DFT results

| crystal | space group | system | theory | remark | result |
|---|---|---|---|---|---|
| wurtzite GaN | No. 186 | complex of an arsenic-on-nitrogen substitution and a lithium-on-gallium substitution, charge -1, spin 1/2, about C3v symmetry, nucleus: N with 3 Ga at 1.89 to 1.90 Å and 1 Li at 1.96 Å, 3.05 Å from the atom with the most spin, mean of 3 alike | DD-PBE0 on HSE06 geometries | - | ¹⁴N isotropic hyperfine coupling constant 13.4 MHz; dipolar hyperfine coupling T of ¹⁴N (A∥ = A_iso + 2T) 4.58 MHz; ¹⁴N nuclear quadrupole coupling constant -1.81 MHz; spin-up minus spin-down electron count in the atom's Voronoi cell 0.090 electrons |
| h-BN | P63/mmc | Be on B's site next to Si on B's site, at the measured lattice, charge +1, spin 1/2, about C1 symmetry, nucleus: N with 3 B at 1.43 to 1.46 Å, 2.44 Å from the atom with the most spin | r2SCAN on HSE06 geometries | in a test radical the isotropic part was over 25% off the all-electron value | ¹⁴N isotropic hyperfine coupling constant 2.75 MHz; dipolar hyperfine coupling T of ¹⁴N (A∥ = A_iso + 2T) 2.56 MHz |
| wurtzite AlN | - | complex of a scandium-on-aluminum substitution and hydrogen in an interstitial position, charge 0, spin 1/2, about Cs symmetry, nucleus: N with 3 Al at 1.87 to 1.88 Å, 1 Sc at 2.11 Å and 1 H at 2.15 Å, 2.15 Å from the atom with the most spin | r2SCAN on HSE06 geometries | this charge is never the stable one; in a test radical the isotropic part was over 25% off the all-electron value | ¹⁴N isotropic hyperfine coupling constant 11.9 MHz; dipolar hyperfine coupling T of ¹⁴N (A∥ = A_iso + 2T) 3.82 MHz |